{"formula": "monoclinic Hg2C2P3N", "sg": "P21, #4", "xc": "DFT-HSE06", "remark": "doubtful: it includes the strain energy of another functional's geometry", "energy of mixing from HgCN2 and HgCP2 in the P21/c structure [meV/atom]": -116.4}